[ωB97M-V without VV10//ωB97X-D3(BJ)] gaseous NMe2Pr, name: N,N-dimethylpropylamine: μ = 0.54 D, orientationally averaged static electronic polarizability = 11.3 Å³
[PW6B95-D3(BJ)//ωB97X-D3(BJ)] gas-phase oxidative addition of N2H4 to RhCl(PF3)2 to form Rh(NH2)2Cl(PF3)2 (remark: the same calculation in ωB97M-V missed its lab check on activation energies; a structure keeps a stray imaginary mode): enthalpic barrier at 298 K from infinitely separated reactants along the triplet reaction path = 142.4 kJ/mol
[PBEsol] corundum (Al2O3), fluorine–vacancy defect pair (FO–VO), in the energetically most favorable arrangement on its migration route (remark: the pair may not be bound; a rival form or path lies close; not checked against measurements): charge-state +3 relaxation volume, Fermi level pinned to the valence band edge = 6.5 Å³, relaxation volume (charge state +3, electron reservoir at the CBM) = 31.1 Å³
[r2SCAN on HSE06 geometries] wurtzite ZnO (#186), nitrogen in an interstitial position (N_i), charge +1, spin 1, about Cs symmetry, nucleus: O with 1 N at 1.25 Å and 2 Zn at 2.11 to 2.13 Å, 1.25 Å from the atom with the most spin: eQV_zz/h at the ¹⁷O nucleus = -7.00 MHz, spin density integrated over the atom's Voronoi cell = 0.558 electrons
[optB88-vdW//rev-vdW-DF2] SiI2N(CH3)2(ads) on TiSi2(021) (C49 structure, Si termination, a < c < b) (remark: the same calculation in rev-vdW-DF2 missed its lab check; some starts fell apart, so it may be short-lived): E_f vs. CH4(g), NH3(g), SiH4(g), HI(g) and H2(g) = -1.51 eV
[RPBE//rev-vdW-DF2] reaction NbH3Cp2* → NbH2Cp2* + H* on Si-terminated NbSi2(10-12) (remark: the surface itself rearranges): forward activation barrier from the adsorbed reactant = 0.78 eV, transition-state energy relative to the gas-phase reactant = 0.62 eV
[r2SCAN] P at the (20-21)[1-210] symmetric tilt grain boundary in hcp Ru, substituting for Ru 1.3 Å from the boundary plane, one solute atom per 0.72 nm² (remark: this method missed its lab check): energy of the segregated solute minus that of the solute on a substitutional site in bulk Ru = -0.61 eV
[rev-vdW-DF2] SiClN(C(CH3)(NCH3))(CH3)* → SiN(C(CH3)(NCH3))(CH3)* + Cl* on the Co/Si-terminated CoSi(100) surface (remark: not checked against measurements): reaction energy E_rxn, non-interacting separate adsorbates = 0.18 eV
[DD-PBE0] V_O in amorphous In-Ga-Zn-O (In:Ga:Zn = 2:1:3 at. ratio), sample #3 (162 atoms), Fermi level at the CBM, relative to ½O2 (remark: a learned potential made the glass; not checked against measurements): E_f at the most stable site (q = 0) = 2.80 eV
[RPBE//rev-vdW-DF2] the reaction Al(N(CH3)2)(iPr-amd)* → Al(iPr-amd)* + N(CH3)2* on Al/Ni-terminated NiAl(110), iPr-amd: N,N'-diisopropylacetamidinate (remark: this method puts whole depositions too far uphill): reaction energy E_rxn, non-interacting separate adsorbates = 0.46 eV
[ωB97M-V/C-PCM//B3LYP-D4] Ga-As hydrolysis step in acidic wet etching of GaAs (modeled by the Ga(OH)2(H2O)-AsH2 cluster) with aqueous H3O⁺, 2 additional explicit water molecules, 1 M etchant, hydrolysis (remark: this method missed its lab check; the metal has fewer neighbors than in many solids, so may react far more easily than its film; the metal may hold too few waters; ωB97M-V's barriers on metals are below measured ones): effective activation Gibbs energy at 25 °C (maximum rise above the lowest preceding minimum, reactants included) = 87.1 kJ/mol, common logarithm of the transition-state theory (TST) rate per bond per second in 1 molar etchant at 25 °C = -2.5
[transition-state theory on PBE0-D3(BJ)] gas-phase reaction SiF3(NMe2) → SiHF3 + MeN=CH2 (remark: not checked against measurements): log10 k_uni (s⁻¹) in the high-pressure limit at 200 °C = -22.4, log10 k_uni (s⁻¹) in the high-pressure limit at 300 °C = -16.2, log10 k_uni (s⁻¹) in the high-pressure limit at 400 °C = -11.8
[harmonic transition-state theory on optB88-vdW//rev-vdW-DF2] Ta(CH3)3Cl* → Ta(CH3)2Cl* + CH3* on the N-terminated ε-TaN(10-11) surface (remark: the same calculation in rev-vdW-DF2 missed its lab check on barriers): log10(kf/s⁻¹) at 200 °C = 7.6, log10(kf/s⁻¹) at 300 °C = 8.5, log10(kf/s⁻¹) at 400 °C = 9.2, log10 of the reverse rate constant in s⁻¹ at 300 °C, per site at unit coverages = 3.6
[HSE06] anatase TiO2 (I41/amd), Ru on Ti's site (remark: a charge may not be stable): lowest stable charge state = -2 e
[transition-state theory on PBE0-D3(BJ)] gas-phase reaction Ti(OMe)3(OtBu) → Ti(OH)(OMe)3 + Me2C=CH2 (remark: not checked against measurements): log10 k_uni (s⁻¹) in the high-pressure limit at 200 °C = -11.1, log10 k_uni (s⁻¹) in the high-pressure limit at 300 °C = -6.8, log10 k_uni (s⁻¹) in the high-pressure limit at 400 °C = -3.7
[HSE06 on r2SCAN+rVV10 geometries] Er-doped polar orthorhombic ZrO2 (Pca2₁) with Er on 6.25% of cation sites and charge-compensating vacancies on 1.56% of O sites, 0 GPa, one Zr30Er2O63 quasirandom supercell, spatially uniform +P to −P switching, tetragonal pathway (remark: 4f levels left out): calculated band-gap energy (at the transition state) = 5.18 eV
[r2SCAN+rVV10] MFM capacitor at V = 0 (film: Pca21 Hf0.5Zr0.5O2 (111), both electrodes: Ru (0001)), 6 cation planes thick, ordered alloy, hcp Ru strained to fit the film, abrupt single-domain model, polarization counted from cubic fluorite, with Nb in place of all the outermost cations and 1/2 O added for each outermost cation at its top interface, at the bottom electrode (remark: this method missed its lab check; includes any change in the interface's bonding): change in electron barrier height on polarisation reversal (pointing away from the electrode minus towards it) = -0.10 eV, change in electron Schottky barrier height on polarization reversal, scaled to a thick film (P away from minus toward the electrode) = -0.09 eV, effective screening length = -0.013 angstrom
[transition-state theory on rev-vdW-DF2//r2SCAN+rVV10] strained Si(001)-2x1:H (+3.0% in-plane, negative for compression), reaction H* + H* → H2(g) (recombinative desorption) at neighbouring atoms of two dimers in one row (Si-H and Si-H), surface supercell of 2.51 nm² (remark: r2SCAN+rVV10 missed its lab check on barriers): decadic logarithm of the kinetic constant for passing over the barrier, k in s⁻¹, at 400 °C = -1.4, decadic logarithm of the kinetic constant for passing over the barrier, k in s⁻¹, at 600 °C = 2.1, decadic logarithm of the kinetic constant for passing over the barrier, k in s⁻¹, at 800 °C = 4.3, decadic logarithm of the kinetic constant for passing over the barrier, k in s⁻¹, at 1000 °C = 5.9
[rev-vdW-DF2] single magnesium solute atom on a substitutional site 2.2 Å below the (0001) surface of titanium (remark: this method missed its lab check on pure metals; magnetic, but relaxed without spin; reference state: magnetic, but relaxed without spin): E_segr from a like site at 4.5 Å depth to this site (negative if exothermic) = 0.28 eV
[ωB97M-V/SMD//B3LYP-D4] aqueous cleavage of the Si-Si bond of SiH-Si under the dimer of a nine-atom cage cut from Si(100) and capped with H (a cluster model of silicon) by HF, explicit solvation by 3 extra waters, 1 molar etchant, direct channel, not via an adduct (remark: this method missed its lab check): electronic energy of the reactant complex relative to the isolated reactants = -22.9 kJ/mol, relative electronic energy of the bond-cleaved intermediate with a new group on the central atom (separated reactants as zero) = 65.8 kJ/mol, electronic energy of the second saddle point (2 H transferred) relative to the separated-reactant asymptote = 72.7 kJ/mol, electronic energy of the product complex relative to the isolated reactants = -86.3 kJ/mol
[LDA] TiO2 (anatase, 8 f.u.) with Al on 1 of the Ti sites and 1 H in interstitial positions, minimum-energy configuration among those examined, no residual stress, sp. gr. P1, anatase parent-cell axes (a ≤ b), monodomain at constant strain and 0 K (remark: the same calculation in r2SCAN+rVV10 missed its lab check): mean static dielectric constant ε0 = 36.5, εs along a = 41.6, static dielectric constant along b = 44.6, εc(0) = 23.2
[r2SCAN] Pb segregated at the Σ7 (321)[-111] symmetric tilt grain boundary in fcc Au, solute at the Au site with the most free volume, 1 atom per 0.95 nm² (remark: this method missed its lab check): energy of the segregated solute minus that of the solute on a substitutional site in bulk Au = -0.60 eV
[a collision-limit estimate on CCSD(T)//PBE0-D3(BJ)] gas-phase reaction InF3(OH2) → InF3 + H2O (remark: not checked against measurements): log10 of an upper bound on the high-pressure rate constant in s⁻¹ at 200 °C = 5.9, log10 of an upper bound on the high-pressure rate constant in s⁻¹ at 300 °C = 7.7, log10 of an upper bound on the high-pressure rate constant in s⁻¹ at 400 °C = 9.0
[ωB97M-V//ωB97X-D3(BJ)] dissociation of MnI2⁻ into MnI and I⁻ in the gas phase (remark: not checked against measurements): dissociation energy (T = 0 K) = 2.17 eV
[PBEsol] Ce-doped polar orthorhombic HfO2 (Pca2₁) with Ce on 6.25% of cation sites, (001) film, +3% biaxial strain, Hf30Ce2O64 SQS cell, single domain, axis 1 = long axis, axis 3 ∥ P (fluorite reference) (remark: not checked against measurements): d33,f along the film normal = -7.95 pm/V
[rev-vdW-DF2 with spin-orbit coupling] 3L WS2 (AbA-BcB-CaC), site letters run upward, cations lowercase and anions uppercase, doped between two symmetric gate electrodes, Fermi statistics at 300 K, nuclei fixed (remark: not checked against measurements; rough if the carriers fill a light pocket): μ − E_VBM at an areal hole density of 3×10¹³ cm⁻² = -91 meV, μ − E_VBM at an areal hole density of 1×10¹³ cm⁻² = -20 meV, μ − E_VBM at an areal hole density of 0.3×10¹³ cm⁻² = 23 meV, Fermi energy minus conduction-band-edge energy for a 2D electron concentration of 0.3×10¹³ cm⁻² = -51 meV, Fermi energy minus conduction-band-edge energy for a 2D electron concentration of 1×10¹³ cm⁻² = -15 meV, Fermi energy minus conduction-band-edge energy for a 2D electron concentration of 3×10¹³ cm⁻² = 28 meV
[HSE06] extra H atom at an interstitial site near the amorphous HfO2/amorphous SiO2 interface, depth of 5.5 Å in amorphous HfO2 from interface 2, 1 O neighbor(s) in charge state +2, 3 Hf neighbor(s) in charge state -1 (remark: one site in one model; the H stays a proton, with its electrons on the stack's own atoms; this method missed its lab check): effective U for charge state 0 = -2.54 eV
[r2SCAN] fcc Cu symmetric tilt Σ5 (210)/[001] GB with Sb solute, solute at the Cu site with the most free volume, 1 atom per 0.86 nm² (remark: this method missed its lab check): energy of the segregated solute minus that of the solute on a substitutional site in bulk Cu = -0.93 eV
[r2SCAN ΔSCF on r2SCAN+rVV10 geometries] hydroxylated monoclinic HfO2 (-111) facet with 2.3 terminal OH and 2.3 μ-OH groups per nm², Cl atom (in ClOS; bonded to S, and to Hf of the surface) of reacted SOCl2 (split into ClOS (on Hf and O) and Cl (on Hf)), adsorbate coverage of 0.76 per nm² (remark: its lab check passed, but had no case like this; other products may be lower): Cl 2p3/2 core-electron binding energy (CEBE) from the adsorbate-free substrate's vacuum level on a scale anchored to one measured line = 204.22 eV
[r2SCAN-D4//ωB97X-D3(BJ)] the gas-phase dissociative ionization e⁻ + IrF(CO)3 → IrF(CO)2 + CO⁺ + 2 e⁻ (remark: not checked against measurements): thermochemical threshold at 0 K = 15.33 eV
[CCSD(T)//ωB97X-D3(BJ)] the gas-phase dissociative ionization e⁻ + GeBr2I2 → GeBrI2 + Br⁺ + 2 e⁻ (remark: not checked against measurements): thermochemical threshold at 0 K = 14.64 eV
[LAK on r2SCAN geometries] amorphous In-Ga-Zn oxide (In:Ga:Zn = 10:1:1), O atom (bonded to 2 In, 1 Ga and 1 Zn at 1.88 to 2.15 Å), defect-free, quenched sample 4 (remark: such values missed their lab check; a learned potential made the glass): C_Q(¹⁷O) = 2.25 MHz